Simulation summary

We ran rev-vdW-DF2 on the reaction MoOF4* → MoOF3* + F* on Mo(321) (remark: this method missed its lab check; it probably has a faster way to split; no saddle, as the path falls straight to the products; further bonds break past the saddle) and found that its forward barrier on the proposed reaction coordinate, measured from the adsorbed reactant is 0.02 eV and its E$_{max}$ of the proposed path vs. gas-phase reactant is -4.39 eV.